DFT results

At the r2SCAN level, La2Rh4GeSb3 (space group P-4m2) shows a shear modulus G of 42.0 GPa, a Young's modulus of elasticity of 114 GPa, a Poisson's coefficient ν of 0.35, a crystallographic density D_x of 8.91 g/cm³, a B of 127 GPa and a Ranganathan–Ostoja-Starzewski anisotropy index of 0.39.
According to r2SCAN, YZrMn4Ge4 (space group P4/mmm) has a plasma frequency of 2.03 eV, a v_F,rms of 2.32 ×10⁵ m/s, a ρ_0λ product of 30.1 ×10⁻¹⁶ Ω m², a smallest intraband plasma frequency of 1.80 eV, a largest principal plasma frequency of 2.14 eV and a resistivity × MFP along the best axis of 26.5 ×10⁻¹⁶ Ω m².
At the r2SCAN level, VIrGe (space group P-6m2) shows a computed E_g of 0.0 eV.
At the r²SCAN+rVV10 level, SrB2Se4 (space group R-3) shows a VB1–VB2 splitting of 0.04 eV.
At the r2SCAN level, Hf3CP (space group Cmcm) shows an average atomic basin volume of hafnium from Bader analysis of 14.5 Å^3, an average atomic basin volume of carbon from Bader analysis of 13.9 Å^3 and an average atomic basin volume of phosphorus from Bader analysis of 21.9 Å^3.
At the r²SCAN+rVV10 level, Li3Ba2MgBi4 (space group P-4m2) shows a reflectivity (450 nm) of 39 %, a reflectivity (550 nm) of 33 %, a reflectivity (633 nm) of 26 % and a reflectivity (650 nm) of 24 %.
According to r²SCAN+U, Ca3Mn2O8 (space group R-3m) has a m_e* in the ab plane of 2.3 m0 and an electron effective mass along c of 18 m0.
At the r²SCAN+rVV10 level, PCl5 (space group C2/m) shows an average volume per atom of 25 Å³/atom.
At the r2SCAN level, LaNiIn (space group P-62m) shows a number of electrons in occupied 5d states per La atom of 2.3, a mean energy of the filled lanthanum 5d states measured from the Fermi level of -2.06 eV, a number of electrons in occupied 4f states per La atom of 0.2, a mean energy of the filled lanthanum 4f states measured from the Fermi level of -1.21 eV, a number of electrons in occupied 3d states per Ni atom of 8.9 and a mean energy of the filled nickel 3d states measured from the Fermi level of -1.58 eV.
At the r2SCAN level, LaMg2Pd2Sn2 (space group R-3m) shows a plasma frequency of 4.35 eV, a v_F,rms of 6.01 ×10⁵ m/s, a ρ_0λ product of 16.3 ×10⁻¹⁶ Ω m², a smallest intraband plasma frequency of 3.66 eV, a largest principal plasma frequency of 4.66 eV and a resistivity × MFP along the best axis of 14.1 ×10⁻¹⁶ Ω m².
At the r2SCAN level, Ni5AgGa4 (space group P4/mmm) shows a plasma frequency of 6.10 eV, a v_F,rms of 6.41 ×10⁵ m/s, a ρ_0λ product of 8.68 ×10⁻¹⁶ Ω m², a smallest intraband plasma frequency of 5.85 eV, a largest principal plasma frequency of 6.22 eV and a resistivity × MFP along the best axis of 8.10 ×10⁻¹⁶ Ω m².
According to r²SCAN with spin–orbit coupling, Fe2Pd3Pt (space group Cmcm) has a magnetocrystalline anisotropy coefficient of 0.72 MJ/m³, an anisotropy energy E_ani of 0.19 meV per magnetic atom, a μ₀H_K of 1.7 T, a κ (magnetic hardness) of 0.89, a theoretical (BH)_max of 225 kJ/m³ and a μ₀M_spin of 1.06 T.